Simulation summary

Within PBE0-D3(BJ), the gas-phase reaction MoF4(OH) → MoF4 + OH is found to have a d_reactant(Mo-O), leaving ligand of 1.835 Å, a total Wiberg-Mayer bond order to the dissociating ligand of 1.10, a relaxed force constant of the cleaved bond, before cleavage of 470 N/m, a Bader charge of the leaving ligand in the reactant of -0.41 e and a ΔE_elec for dissociation into unrelaxed fragments of 409 kJ mol⁻¹.
The reaction [C5H7O2]* + Ru(EtCp)2 → EtCp* + [C5H7O2]Ru(EtCp)* (Ru(EtCp)2 = bis(ethylcyclopentadienyl)ruthenium) at a full inhibitor layer of acetylacetone (enol) (bound by Hacac + OH* → C5H7O2* + H2O; 3.1 per nm²), less one molecule per cell, on a-Ta2O5 (4.7 OH/nm²) (simulation cell cross-section 1.27 nm²) was studied in optB88-vdW//r2SCAN+rVV10 (remark: not checked against measurements; a lower path may exist; from a constrained structure, not a true saddle; one patch of a glass that a learned potential made; the constraint may raise the top; the slab has a lower form), where its transition-state energy relative to the separated reactants equals 2.91 eV and its energy barrier with respect to the adsorbed state equals 4.29 eV.